Simulation summary

Within DFT-r2SCAN, the (011) surface plane of Al5 Ba1 Ni2 (Immm, no. 71) (without spin polarization) is found to have a surface energy σ of 1.27 J m-2.
Hf3 Mg1 Pt2 (Fd3̄m, no. 227) was studied in DFT-r2SCAN, where its total magnetic moment per atom equals 0.00 μB/atom.
Within a search for hops corrected in HSE06 (with a learned potential, which alone relaxed some or all structures), Cs2ZrO3 (Cmcm) (ion: Cu, by: interstitial, directions: 1) (remark: here with no correction for the supercell's size) is found to have a HSE06 migration barrier of interstitial Cu along the lowest-energy path of 1.008 eV.
The (111) surface plane of Ag5 Ba1 La4 (P4/mmm, no. 123) was studied in DFT-r2SCAN, where its surface energy σ equals 0.78 J m-2.
The (100) surface plane of N1 Ni2 Zr4 (Fd3̄m, no. 227) (without spin polarization) was studied in DFT-r2SCAN, where its surface energy σ equals 2.16 J m-2.
A neutral vacancy on the tantalum sublattice (V_{Ta}) in Ag3 S4 Ta1 (P4̄3m, no. 215) was studied in DFT-r2SCAN, where its change in net magnetic moment per vacancy equals 1 μ_B.
The (100) surface plane of Mn1 O4 Sc2 (Fd3̄m, no. 227) was studied in r2SCAN+U, where its surface energy σ equals 1.33 J m-2.
Within G0W0@r2SCAN, Sb4 Se3 Te3 (Cm, no. 8) (start: r²SCAN) is found to have a minimum direct band gap E_g (G0W0 on r2SCAN) of 0.10 eV and a smallest vertical gap minus band gap by single-shot GW on r2SCAN orbitals of 0.00 eV.
Sb1 Se2 (C2/m, no. 12) was studied in derived from HSE06, and from the study of doping limits (r2SCAN+rVV10, against HSE06's band edges), where its doping-limit window width equals 1.06 eV.
Within DFT-r2SCAN, the (010) surface plane of Nb2 O6 Ra1 (P2₁/c, no. 14) is found to have a surface energy σ of 0.79 J m-2.
Within r2SCAN+rVV10, Ni2AuSn4 (R-3m) is found to have a volume of 19.4 A^3/atom.
The (021) surface of CaPdSn2 (Cmcm) was studied in DFT-r2SCAN, where its E_vac − E_F equals 3.22 eV.
The (301̄) surface plane of S1 Te1 Zn2 (Cm, no. 8) was studied in r2SCAN+rVV10, where its surface energy σ equals 0.54 J m-2.
As1 Bi3 S3 (P2₁/m, no. 11) was studied in DFT-r2SCAN, where its total magnetic moment per atom equals 0.00 μB/atom.
The (101) surface of ScZr2N3 (Immm) was studied in RPA, on RPBE's structures, where its adsorption energy of CO in the random phase approximation equals -1.04 eV.
Ba2CeO4 (Pbam) was studied in DFT-r2SCAN, where its volume equals 18.6 A^3/atom.